At the r2SCAN-D4//ωB97X-D3(BJ) level, the gas-phase silylation reaction AlF3 + SiH4 → Al(SiH3)F2 + HF (remark: not checked against measurements) shows a reaction enthalpy at 298 K of 165.0 kJ/mol.

At the r2SCAN on r2SCAN+rVV10 geometries level, a surface O atom (bonded to H and Ir, and to Si of the adsorbate; donating an H bond to Cl; 1.0 Å above the adsorbate-free surface's top heavy atom) beside reacted SiHCl3 (split into Cl2Si (on Ir and O), H (on O) and Cl (on Ir)) on Ir(111), with a quarter layer of O in fcc hollows (2×2) (coverage 0.98 per nm²) (remark: other products may be lower) shows a Bader charge of O (ground state) of -1.39 e and a Bader charge of O (with the core hole, counting its charge) of -0.90 e.

According to r2SCAN meta-GGA, C_i in silicon-I (charge 0, C2v symmetry, local vibrational mode: the highest of 2) has a harmonic wavenumber of 946 cm-1, a harmonic wavenumber (64-site cell, one k-point) of 964 cm-1 and a harmonic wavenumber (¹³C in place of ¹²C at the defect's C) of 915 cm-1.

At the optB88-vdW//rev-vdW-DF2 level, cleavage of hydrogen from surface-bound C2H6, with C2H5 and H both staying adsorbed, on C54-TiSi2(111) terminated by silicon (remark: not checked against measurements) shows a reaction energy (each species adsorbed separately) of 0.18 eV.

According to scalar-relativistic LDA, the Ge–Sb pair (neutral atoms, isolated) (zero of energy at infinitely separated atoms, lowest electronic state obtained) (remark: not checked against measurements) has an interaction energy (2.2 Å apart) of -3.507 eV.

At the r2SCAN meta-GGA level, an H atom (neighbours Zn at 1.67 Å (which has 3 O), Zn at 1.73 Å (4 O); nearest O at 2.38 and 2.52 Å) with the most spin in its sphere at interstitial H (charge 0; as H on metal; nearest metals Zn at 1.7 Å, Zn at 1.7 Å, In at 3.0 Å, Ga at 3.3 Å and Zn at 3.7 Å) in amorphous In-Ga-Zn oxide (In:Ga:Zn = 5:1:6) (remark: a learned potential made the glass; the structure isn't a minimum in HSE06; this form is never the stable one in HSE06) shows a net s spin on the atom (in its PAW sphere) of 0.138 electrons.

According to HISS, a substitutional nitrogen impurity (N_O) in amorphous In-Ga-Zn-O of composition In:Ga:Zn = 2:1:2 (O site originally coordinated by Zn (1.97 Å) and two In (2.04 and 2.09 Å)) (remark: a learned potential made the glass; not checked against measurements, and a related check on crystals missed; one site in one model) has a transition level below conduction band (+1/-1) of 0.85 eV and a transition level above valence band (+1/-1) of 2.47 eV.

According to r2SCAN+rVV10, H2O adsorbed on a full inhibitor layer of butanethiol (bound by BuSH + OH* → C4H9S* + H2O; 4.1 per nm²) on amorphous WO3 with 4.1 OH per nm² (a model of tungsten's native oxide) (1.46 nm² cell) (remark: one patch of a glass that a learned potential made) has a shortest distance from the molecule's H to the surface's O of 2.04 Å, a shortest distance from the molecule's H to the surface's S of 2.54 Å and a net Bader charge of the adsorbed molecule of -0.01 e.

According to r2SCAN+rVV10, the reaction Mo(NMe2)4 → Mo(NMe2)3* + NMe2* (Mo(NMe2)4 = tetrakis(dimethylamido)molybdenum) at a full inhibitor layer of acetic acid (bound by AcOH → C2H3O* + O* + ½ H2; 3.9 per nm²), less one molecule per cell, on clean molybdenum (110) surface (in-plane cell area 1.54 nm²) has a reacting Mo-N distance at the transition state (shorter of two) of 2.16 Å, a reacting Mo-N distance at the transition state (longer of two) of 2.84 Å and a reacting Mo-Mo distance at the transition state of 3.22 Å.

According to r2SCAN with semicore states, an O atom (bonded to 2 In and 2 Ga at 1.86 to 2.16 Å) in a-InGaZnO4 (cooling rate 3 K/ps) (sample 5, generated by quenching, no defect introduced) (remark: such values missed their lab check; a learned potential made the glass) has a quadrupole coupling C_Q of ¹⁷O of -3.03 MHz.

According to rev-vdW-DF2, AlH2(CH3)* → AlH(CH3)* + H* on the Al-terminated Al3Ti(110) surface has a Al-H distance in the transition state (breaking bond) of 2.84 Å, a magnitude of the transition state's imaginary frequency (rigid slab) of 450 cm-1, a net Bader charge on the adsorbate in the transition state of -1.23 e and a zero-point correction to the forward barrier of -0.08 eV.

At the r2SCAN-D4//ωB97X-D3(BJ) level, gaseous WMe4 (name: tetramethyltungsten) (remark: not checked against measurements) shows a vertical ionization energy of 6.77 eV, an adiabatic ionization energy of 6.49 eV, an adiabatic electron affinity of -0.06 eV and an anion vertical detachment energy of 0.56 eV.

At the rev-vdW-DF2 level, the band of the O-H stretch of hydrogen-bonded OH bonded to Si (the higher in wavenumber of 2 such; one mode per cell) at the reacting site before the step O-H* + SiH3(NiPr2) → O-SiH3* + HNiPr2 on amorphous SiO2 with 4.1 OH per nm² (1.5 nm² cell) (remark: not checked against measurements; one small patch, and a learned potential made the glass) shows an infrared intensity (per cell, field normal to the surface) of 0.0 km/mol.

At the r2SCAN+rVV10 level, a full inhibitor layer of pyrrole (bound by pyrrole → C4H4N* + ½ H2) on bare TiN(100) surface (supercell area 1.78 nm², surface density 3.9 molecules per nm²) shows a diameter of the widest opening once the most weakly held molecule is removed of 3.9 Å, a fraction of the surface covered by the molecules' van der Waals spheres of 0.86, a diameter of the widest opening of 1.8 Å and a mean height of the molecules' top atoms above the surface of 4.4 Å.

At the r2SCAN meta-GGA level, the Al_Hf-H_i complex in monoclinic hafnium oxide in P21/c (net magnetization 1 μB (q = -1), 0 μB (q = -2), metastable geometry for q = -1) (remark: one charge is never the lowest (negative U); it has rearranged away from the named sites; such values missed their lab check) shows a relaxation energy (charge -1, from the geometry of charge -2) of 1.47 eV and a relaxation energy (charge -2, from the geometry of charge -1) of 1.87 eV.

According to rev-vdW-DF2, B2(a) → 2 B(a) on PtSi(011) (Si termination, b < a < c) (remark: the saddle has no imaginary mode on a rigid slab; the barrier may be too low, as DFT didn't follow the whole path) has a B-B distance in the transition state (breaking bond) of 2.40 Å, a net Bader charge on the adsorbate in the transition state of -1.14 e and a zero-point correction to the forward barrier of -0.02 eV.